Simulation summary

amorphous SiO<sub>2</sub> with a surface OH concentration of 4.1 × 10¹⁴ cm⁻², etch step (*O)3Si(OH) + HF(g) + HF(g) → (*O)2SiF(OH) + *OH + HF(g) (HF breaking the Si-O back bond, with a second HF as the proton's relay), Si site, starting Si-O bonds (Å): 1.60, 1.63, 1.64, 1.64, cell 1.45 nm² by r²SCAN+rVV10 (remark: one patch of a glass that a learned potential made; one site of one small amorphous model; the surface is metastable, as it has a lower form) -> r(Si–F) for the newly formed bond, product 1.60 angstrom, r(O–H) for the newly formed bond, product 0.96 angstrom